Simulation summary

We ran DFT (r2SCAN) on a neutral vacancy on the N sublattice (site 1 of 4) in AlAsGa2N2 in Pm (24-site supercell) and found that its mean outward shift of the defect site's first shell of neighbours is 0.000 Å and its largest shift of a host atom is 0.308 Å.
When neutral Ge on the Te site (site 2 of 7) in GeSb3ScTe7 in P3m1 (36-site supercell) is calculated with r2SCAN+rVV10, the mean outward shift of the defect site's first shell of neighbours is -0.253 Å and the largest shift of a host atom is 0.261 Å.
We ran r2SCAN+rVV10 on a neutral vacancy on the Mn sublattice in GeI6Mn2 in P-31m (27-site supercell) (remark: not the ground state) and found that its mean outward shift of the defect site's first shell of neighbours is 0.051 Å and its largest shift of a host atom is 0.182 Å.
When a neutral Zr-on-Sb antisite in Zr6IrSb2 in P31m (27-atom cell) is calculated with DFT (r2SCAN), the mean outward shift of the defect site's first shell of neighbours is 0.051 Å and the largest shift of a host atom is 0.165 Å.
When a neutral vacancy on the Sn sublattice (5-fold site) in AuLa2Pt4Sn3 in P-4m2 (30-site supercell) is calculated with DFT (PBEsol), the mean outward shift of the defect site's first shell of neighbours is -0.239 Å and the largest shift of a host atom is 0.395 Å.
When a neutral vacancy on the Au sublattice in AsAuCa in P63mc (24-site supercell) is calculated with DFT (PBEsol), the mean outward shift of the defect site's first shell of neighbours is -0.126 Å and the largest shift of a host atom is 0.144 Å.
We ran DFT (r2SCAN) on a neutral vacancy on the Ti sublattice (site 2 of 2) in PtSe6Ti3 in R-3 (30-site supercell) and found that its mean outward shift of the defect site's first shell of neighbours is -0.030 Å and its largest shift of a host atom is 0.210 Å.
When a neutral vacancy on the C sublattice (next to 6 Hf) in C2Hf3MoSi2 in P3m1 (32-site supercell) is calculated with DFT (r2SCAN), the mean outward shift of the defect site's first shell of neighbours is 0.048 Å and the largest shift of a host atom is 0.051 Å.